With r2SCAN+D3(BJ)-ATM+SOC, we obtain for Y2ZnAl3 (P63/mmc) a formation energy of -0.53 eV atom⁻¹.